First-principles data

When CaTaIr2 in #123 is calculated with r²SCAN, the V_zz at the Ir nucleus is -7.42 ×10²¹ V/m² and the η_Q(Ir) is 0.00.